Simulation summary

Calculations on Br₃CuZn [C2/m, monoclinic] with HSE06 yield a calculated smallest direct band-gap energy Eg,dir of 3.01 eV and a calculated band gap with SOC of 2.93 eV.